DFT results

1. Mg2PtGa in P63/mmc: DFT-r2SCAN bulk modulus B 97 GPa
2. ZnFe2(SeO4)4 in P-1: r2SCAN+U bulk modulus B 28 GPa
3. Nb2InC MAX phase: DFT-r2SCAN bulk modulus B 169 GPa
4. W2ReRh3 in P2/m: DFT-r2SCAN bulk modulus B 327 GPa